Computed values

crystal	symmetry	case	method	result
CdZn2Se3	Cc, No. 9	-	HSE06+D3	average volume per atom 24 Å³ per atom
Ga2SiTe	I-42d, No. 122	face: (0 0 1)	r2SCAN+rVV10	surface energy γ of the (001) face with its energetically favored termination 0.68 J m⁻²
Y5CuTe4	I4/m, No. 87	-	HSE	magnetic moment 0.0 μB per atom
(0 1 2)-oriented SrLaAuSi3 surface	Fmmm, No. 69	-	r²SCAN	E_vac − EF 3.5 eV
Cr7Se8	C2/m	(11-1) surface	r²SCAN	specific surface energy 0.5 J m⁻²
La24Ga7VO48	Cm, No. 8	-	r2SCANh	formation energy -3.4 eV atom⁻¹
ordered Hf0.25Ti0.75	P6/mmm, No. 191	-	r2SCAN+rVV10	ρ_calc 7.24 g/cm^3; formation energy with respect to competing phases 8 meV per atom; cohesive energy per atom 5.36 eV atom⁻¹; density of states at the Fermi level 0.63 per eV per atom
Rh3Zn5	Cmmm, No. 65	-	r²SCAN	ρ_calc 9.86 g/cm^3; formation energy with respect to competing phases 3 meV per atom; cohesive energy per atom 3.39 eV atom⁻¹; density of states at the Fermi level 0.25 per eV per atom
Li5As4	C2/m, No. 12	Cl_i	r²SCAN	volume change on inserting one Cl atom 33.4 Å³; change in total magnetic moment of the cell on adding one Cl atom 0.00 μ_B
ZrFeAl	Amm2	(011) surface	r²SCAN	specific surface energy 2.0 J m⁻²
Ti4CuN2	Cmcm, No. 63	-	r²SCAN	ρ_calc 5.60 g/cm^3; formation energy with respect to competing phases 0 meV per atom; cohesive energy per atom 5.85 eV atom⁻¹; density of states at the Fermi level 0.49 per eV per atom
La3AlSe6	Cmc2_1, No. 36	-	r²SCAN	calculated E_gap 2.2 eV